First-principles data

DD-PBE0 on HSE06 geometries predicts that the tin-silver pair (Sn_Zn–Ag_Zn) in zincite (zinc oxide) (charge +2, spin 1/2, about C1 symmetry, nucleus: Zn with 4 O at 1.96 to 1.98 Å, 3.44 Å from the atom with the most spin) (remark: the isotropic part lacks core polarization) has an a_iso(⁶⁷Zn) of -5.91 MHz and a ⁶⁷Zn anisotropic hyperfine constant b (A∥ = a + 2b) of -0.69 MHz.